Computed values

r2SCAN+rVV10 gives Pca21 HfO2(110) on P4mm BaTiO3(110) a work of separation per unit area of 2.04 J m⁻², a shortest distance across the interface of 1.94 Å and an interface dipole Δ of 0.778 eV.
r2SCAN+rVV10 with HSE06 band edges gives the cubic ZnSe(110)/cubic HfO₂(110) interface a hole barrier from ZnSe into HfO₂ of 2.36 eV and an electron barrier from HfO₂ into ZnSe of -0.732 eV.
r2SCAN+rVV10 with HSE06 band edges gives Im-3m W(110) on Immm RbO(011) (remark: this method failed a lab check: a barrier's change between two metals on one substrate) an electron Schottky barrier of 2.66 eV and a hole Schottky barrier of 0.835 eV.
r2SCAN+rVV10 predicts that a trigonal Ag₂F(011̄1)/orthorhombic Ba₂ZnSb₂(110) stack has a shortest distance across the interface of 2.42 Å and an interface dipole Δ of 2.28 eV.
r2SCAN+rVV10 with HSE06 band edges gives WS2 on Mo0.5W0.5Se2 an electron barrier from Mo₀.₅W₀.₅Se₂ into WS₂ of -0.115 eV.
r2SCAN+rVV10 with HSE06 band edges gives the orthorhombic KAuO₂(001)/hexagonal MoS₂(0001) interface a hole barrier from KAuO₂ into MoS₂ of 0.271 eV and an electron barrier from MoS₂ into KAuO₂ of 1.72 eV.
r2SCAN+rVV10 gives P4/nmm BiOI(001) on Fm-3m SrF2(110) a work of separation per unit area of 0.229 J m⁻², a shortest distance across the interface of 3.46 Å and an interface dipole Δ of 0.159 eV.
r2SCAN predicts that the interface between Nb and InAs(100) has an interfacial energy σ of -0.0672 J m⁻².
r2SCAN+rVV10 with HSE06 band edges gives R-3m NaLuS2(10-14) on Fm-3m NaCl(100) a hole barrier from NaLuS₂ into NaCl of 2.71 eV and an electron barrier from NaCl into NaLuS₂ of -0.729 eV.
r2SCAN+rVV10 gives Fm-3m CaF2(110) on F-43m ZnSe(110) a work of separation per unit area of 0.720 J m⁻², a shortest distance across the interface of 2.05 Å and an interface dipole Δ of -1.99 eV.
r2SCAN+rVV10 gives a C49 ZrSi₂(021)/monoclinic Ba₂Bi₂O₅(101̄) stack (remark: this method failed a lab check: work of separation) a work of separation per unit area of 1.14 J m⁻².
r2SCAN with HSE06 band edges gives the interface between Gd and ZnS(110) (remark: this method failed a lab check: a barrier's change between two contacts on one III–V crystal; this method failed a lab check: a barrier's change between two nitrides or other such compounds on Si or Ge; 4f levels left out) an electron Schottky barrier of 0.652 eV and a hole Schottky barrier of 2.71 eV.
r2SCAN+rVV10 with HSE06 band edges predicts that the C-type Dy₂O₃(110)/cubic SrS(100) interface (remark: 4f levels left out) has a hole barrier from Dy₂O₃ into SrS of -1.16 eV and an electron barrier from SrS into Dy₂O₃ of 0.918 eV.
r2SCAN+rVV10 predicts that P-3m1 Ge2Sb2Te5(0001) on Pmn21 Cu3AsS4(010) has a work of separation per unit area of 0.321 J m⁻², a shortest distance across the interface of 3.40 Å and an interface dipole Δ of -0.276 eV.
r2SCAN+rVV10 with HSE06 band edges gives a hexagonal MgB₂(0001)/monoclinic Bi₂In₄S₉(001) Schottky contact (remark: this method failed a lab check: a barrier's change between two metals on one substrate) an electron Schottky barrier of 0.0785 eV and a hole Schottky barrier of 2.23 eV.
r2SCAN+rVV10 with HSE06 band edges gives Pnma Sr2Ge(001) on Pnma CaTiO3(010) a hole barrier from Sr₂Ge into CaTiO₃ of 3.59 eV and an electron barrier from CaTiO₃ into Sr₂Ge of 0.443 eV.